DFT results

compound, case, functional, remark, O 1s BE shift (initial state only) vs. mean O BE of the defect-free film [eV], "O 1s BE shift (initial state only, same atom, defective minus pristine) [eV]"
amorphous In-Zn mixed oxide with a molar In-to-Zn ratio of 1:5, "O atom (neighbours Zn at 1.96 Å (which has 4 O), Zn at 2.01 Å (5 O), Zn at 2.06 Å (5 O), In at 2.11 Å (4 O); 2.49 Å from the defect) at interstitial H (charge -1; as H on metal; nearest metals Zn at 1.7 Å, In at 1.9 Å, Zn at 2.7 Å, Zn at 2.8 Å and Zn at 3.0 Å)", r2SCAN meta-GGA, "not checked against measurements; a learned potential made the glass; usually not the lowest form at this charge; includes a lasting rearrangement of the glass; without the cell's charged background, about 0.2 eV higher per unit of positive charge; with the core hole its sign may differ", -0.40, -0.48
amorphous In-Ga mixed oxide with a molar In-to-Ga ratio of 1:2, "O atom (bonded to 2 In and 2 Ga; to 1 In and 2 Ga without the defect; 3.64 Å from the defect) at an O vacancy holding one H (charge -1; as H on metal; the missing O was bonded to 2 In and 1 Ga; nearest metals In at 1.6 Å, Ga at 1.8 Å, In at 2.5 Å, Ga at 3.1 Å and Ga at 3.3 Å)", r2SCAN meta-GGA, "not checked against measurements; a learned potential made the glass; metals trap two of the electrons, and in HSE06 such forms are almost never as stable as charge +1; without the cell's charged background, about 0.2 eV higher per unit of positive charge; with the core hole its sign may differ", 0.60, 0.03
amorphous Ga-Zn mixed oxide with a molar Ga-to-Zn ratio of 2:1, "O atom (bonded to 1 Ga and 3 Zn; 3.67 Å from the defect) at interstitial H (charge -1; as a hydroxyl; nearest metals Ga at 2.5 Å, Zn at 2.5 Å, Ga at 2.5 Å, Ga at 2.7 Å and Ga at 2.8 Å)", r2SCAN meta-GGA, "not checked against measurements; a learned potential made the glass; metals trap two of the electrons; without the cell's charged background, about 0.2 eV higher per unit of positive charge; with the core hole its sign may differ", 0.68, -0.05